DFT results

At the AM05 level, MgMnSe$_2$ [P4/mmm, No. 123] (1/1 superlattice) (remark: not the ground state) shows a near-Fermi-level density of states (DOS, window half-width ≈ 0.4 eV) of 0.201 states/eV per atom, a spin polarization ratio near the Fermi energy of -31.58 % and a highest spin magnetic moment among all atomic sites of 4.461 Bohr magnetons. According to MACE-MPA-0+D3(BJ) (machine-learned potential), LiLa$_2$AuO$_2$TeS [Pmm2, No. 25] (1/1 superlattice) has a formation energy per atom of -2.28 eV atom⁻¹. According to PET-OMAD-S (machine-learned potential), Ca$_4$Pt$_4$AlCd [Pmmm, No. 47] (1/1 superlattice) has a formation energy per atom of -0.85 eV atom⁻¹. According to HSE06+D3, Ga2SeS [P63mc] has a calculated band gap of 2.25 eV.